Task: estimate the r2SCAN+rVV10 result for the reaction Te-O + HF → Te-F + H-O of one molecule with one Te-O bond in amorphous TeO2 network (product of attack on a representative 2.13 Å Te–O bond, attacked Te initially coordinated by 4 O, leaving O by 2 Te at 132° to that bond) (remark: a learned potential made the glass; other bonds change too; the molecule splits at another bond first; the attacked bond doesn't fully break).
Answer: leaving-group distance d(Te–O_lg) at the attacked Te 2.60 angstrom, r(Te_attacked–F_molecule) 2.16 angstrom, distance of the transferred hydrogen atom from the molecule's fluorine atom 4.25 angstrom and distance d(O–H) between the leaving and transferred atoms 1.02 angstrom